Formula, Space group, System, observed, Method, Calculated band gap [eV]
trigonal LaYO3, "P3m1, no. 156", -, -, HSE06 hybrid DFT, 5.5
orthorhombic Mn2O3, "Fdd2, no. 43", -, "Mn2O3 (ζ, perovskite, P-1): band gap 0.45 eV (direct)", r2SCAN+U+rVV10, 0.9
orthorhombic Rb2AuTaSe4, "Fddd, no. 70", -, -, DFT (PBE), 1.5
Ca3InGeI5, P3m1, start: r²SCAN, -, GW (G0W0 from r2SCAN), 1.4